At the HISS level, the (1 1 0) facet of YbPb (P4/mmm, tetragonal) (7.5 Å film) (remark: doubtful) shows a D(E) averaged from about 0.2 eV below to about 0.2 eV above EF of 0.657 states/eV per atom.
At the GGA-PBEsol level, Sc3MoN4 (P2/c) shows a D(E) averaged from about 0.4 eV below to about 0.4 eV above EF of 0.206 states/eV per atom, a G_VRH of 171.8 GPa, an E_VRH of 419.2 GPa, a νH of 0.220, a polycrystalline longitudinal elastic wave velocity vl of 9.222 km/s and a polycrystalline shear wave velocity of 5.524 km/s.
At the r2SCAN-L level, iron metagermanate clinopyroxene (C2/c, monoclinic) shows a net magnetization of 0.80 μB/atom.
According to DFT-LDA, a nanosheet of OsOCl2 (Immm, orthorhombic) (3 layers) (remark: doubtful) has a vacuum work function of 5.21 eV.
According to HSE06 hybrid DFT, a (100) film of PdPb2 (about 14 Å thick, with Sn for the outermost Pb) has a vacuum work function of 4.28 eV.
According to HSE06 hybrid DFT, the point defect Ba_Cs in CsCl2 (I4/mmm, tetragonal) (1 in 10) (remark: doubtful: the cell's symmetry or starting geometry may have kept it from a lower structure) has a mean dopant–neighbour distance over the 9 closest atoms of 3.516 Å.
According to HSE06 hybrid DFT, the (100) surface of MgZn3O4 (Cmcm) (7.8 Å film) (remark: doubtful: it includes the strain energy of another functional's geometry) has a surface energy per unit area of 3.15 J/m2.
According to MACE-MPA-0 (machine-learned potential), CaZn3Ga (I4mm, tetragonal) has a lowest optical phonon frequency at Γ (imaginary shown as negative) of 66.77 cm-1.
At the r2SCAN meta-GGA level, Ca3PClI2 (P4/mmm, tetragonal) shows an elastic stiffness coefficient c33 of 79.47 GPa, an elastic stiffness coefficient c44 of 16.18 GPa, a νH of 0.233, a polycrystalline longitudinal elastic wave velocity vl of 4.538 km/s, a polycrystalline shear wave velocity of 2.679 km/s and a θD from the mean sound velocity of 279.9 K.
According to TM, Nb substituting for Sn in alpha-Sn (Fd-3m) (1 in 32) has a D(E) averaged from about 0.4 eV below to about 0.4 eV above EF of 0.251 states/eV per atom.
At the TASK level, a sheet of Sn4PtS9Se (Cm) (2 layers) (remark: doubtful) shows an IP of 6.91 eV.
According to SG4, the (11-20) facet of CsRb4I5 (R-3m, rhombohedral) (5.2 Å film) (remark: doubtful: it includes the strain energy of another functional's geometry) has a surface energy per unit area of 0.12 J/m2.
At the GGA-PBEsol level, the neutral point defect V_Mg (site 5 of 5) in Mg14GaSn (P4/mmm, tetragonal) (32-atom cell) shows a D(E) averaged from about 0.4 eV below to about 0.4 eV above EF of 0.415 states/eV per atom.
At the r2SCAN meta-GGA level, the point defect Sr_Y in YFeC (P42/mmc, tetragonal) (1 in 8) (remark: doubtful) shows a net spin magnetization integrated over the cell of 14.52 μ_B.
According to r2SCAN meta-GGA, the neutral point defect C_i in Pd4Bi3 (I4/mmm, tetragonal) (35-atom cell) has a maximum change in position of a host atom of 0.229 Å.
At the r2SCAN+D3(BJ) level, Gd substituting for Hf (10-fold site) in Hf3Te2 (I4/mmm) (1 in 15) shows a D(E) averaged from about 0.4 eV below to about 0.4 eV above EF of 0.567 states/eV per atom, a spin polarisation of the electronic states near the Fermi level of -2.54 %, a net spin magnetization integrated over the cell of 7.091 μ_B and a largest on-site spin moment of 7.305 μ_B.
According to N12, Y2AuIn8 (Cmmm, orthorhombic) has a D(E) averaged from about 0.4 eV below to about 0.4 eV above EF of 0.419 states/eV per atom.
According to GGA-PBEsol, the (100) surface of BaYb2NiO5 (Immm) (5.5 Å film) (remark: doubtful: the cells may be in different spin or electronic states, so their differences needn't come from the stated change; 4f moments left out) has a largest on-site spin moment of 1.545 μ_B.
At the BEEF-vdW level, Hf3Si2 (P4/mbm, tetragonal) shows a D(E) averaged from about 0.4 eV below to about 0.4 eV above EF of 0.668 states/eV per atom.
According to PET-OMat-S (machine-learned potential), Mo4Co3 (P6/mmm, hexagonal) has a V/N of 13.3 Å^3/atom.
According to r2SCAN meta-GGA, the (1 0 0) facet of Na2BaSiSe4 (I-42m, tetragonal) (7.4 Å film) has a surface energy per unit area of 0.36 J/m2.
According to DFT-LDA, the (1 1 0) facet of ScPdAuZn (F-43m, cubic) (6.8 Å film) has a calculated Eg of 0.00 eV.
According to PET-OMAD-S (machine-learned potential), the neutral point defect Pt_Se (site 1 of 4) in SnPt3Se8 (P-3m1, trigonal) (36-atom cell, from the pure elements) (remark: doubtful: it includes the strain energy of another functional's geometry) has a formation energy of 1.59 eV.
According to r2SCAN meta-GGA, the point defect Ru_Ca in scheelite calcium wolframate (25% Ru) has a calculated energy gap between occupied and unoccupied states of 0.856 eV.
At the PET-OMat-S (machine-learned potential) level, Cs2RbI3Br6 (C2/m, monoclinic) shows a formation energy per atom of -1.13 eV per atom.
At the r2SCAN meta-GGA level, the neutral point defect V_Pd (site 4 of 4) in Pd4Te5S3 (P3m1, trigonal) (36-atom cell) shows a D(E) averaged from about 0.4 eV below to about 0.4 eV above EF of 0.459 states/eV per atom.
According to GGA-PBEsol, EuIr2Si2 (I4/mmm, tetragonal) has a net magnetization of 1.35 μB/atom.
At the HSEsol level, the (1 0 0) facet of SrRuSi3 (I4mm, tetragonal) (8.4 Å film) shows a calculated Eg of 0.00 eV.
At the MACE-MPA-0 (machine-learned potential) level, TiMnCoGe (F-43m, cubic) shows a V/N of 12.5 Å^3/atom.
At the rMS-RPBEl level, the (1 0 0) facet of Pb4Se3Te (Imm2, orthorhombic) (15.5 Å film) shows a calculated direct gap Eg,dir of 0.454 eV.
According to r2SCAN+D3(BJ)-ATM, the neutral point defect V_F in lithium hexafluorotitanate (P-31m, trigonal) (27-atom cell) has a net spin magnetization integrated over the cell of 1 μ_B and a largest on-site spin moment of 0.467 μ_B.
According to optB88-vdW, a neutral Hf-on-Ti antisite in HfZr2TiN4 (P3m1) (32-atom cell) has a D(E) averaged from about 0.4 eV below to about 0.4 eV above EF of 0.290 states/eV per atom.